Simulation summary

crystal	case	method	remark	result
vapor-phase conversion of Ru(CO)4 into RuHCl(CO)4 via HCl oxidative addition	-	PBE0-D3(BJ)//ωB97X-D3(BJ)	the same calculation in ωB97M-V missed its lab check on transition metals' reaction enthalpies	ΔH_rxn at 298 K -124.5 kJ/mol
isolated neutral Zn–Lu diatomic system	lowest electronic state found, relative to the separate atoms	scalar-relativistic LDA	not checked against measurements	interaction energy at a separation of 0.8 Å 416.3 eV; interaction energy at a separation of 0.9 Å 247.4 eV; interaction energy at a separation of 1 Å 152.5 eV; interaction energy at a separation of 1.1 Å 95.87 eV; interaction energy at a separation of 1.2 Å 60.89 eV; interaction energy at a separation of 1.3 Å 39.16 eV
gas-phase reaction ZnCl(SMe) → ZnCl + SMe	-	PBE0-D3(BJ)	not checked against measurements	ΔH_diss(298 K) of the bond 309.2 kJ/mol; reaction entropy change at 298 K, 1 bar 145 J/(mol K)
CO⁺ + RuH(CO)3 + 2e⁻ fragmentation channel of gas-phase RuH(CO)4 under electron impact	-	r2SCAN-D4//ωB97X-D3(BJ)	not checked against measurements	thermochemical reaction threshold ΔE(0 K) 15.50 eV